| crystal | space group | functional | bulk elastic modulus [GPa] |
|---|---|---|---|
| intermetallic Ca₂AgIn | Fm3̄m, cubic | MACE-MPA-0 (machine-learned potential) | 31 |
| Cs2TaCl6 | P-3m1 | PBEsol | 14 |
| AgGaP₂S₆ | C2, monoclinic | rVV10 | 34 |
| PtPd2Cu | Cmcm | PET-OMAD-S (machine-learned potential) | 197 |
| intermetallic Co₅Cu₂ | Immm, orthorhombic | PBEsol | 216 |
| intermetallic Mg₉InGa₂ | P4/mmm, tetragonal | PET-MAD-S 1.6 (machine-learned potential) | 42 |
| Cu2ZnI4 | I-42m | PET-MAD-S 1.6 (machine-learned potential) | 24 |
| intermetallic La₆Al₇ | R3̄m, rhombohedral | PBEsol | 59 |